Simulation summary

## beta-SrGeP2O8, Sn substitutional on P, on 1 of 8 sublattice sites
r²SCAN+D3(BJ)-ATM results
net spin magnetization integrated over the cell: 1 Bohr magnetons
maximum spin magnetic moment on a single atom: 0.706 Bohr magnetons

## CoCl3 [C2/m], sheet, 2 layers
r²SCAN+rVV10 results
remark: doubtful
electron effective mass m*: 5.16 m_0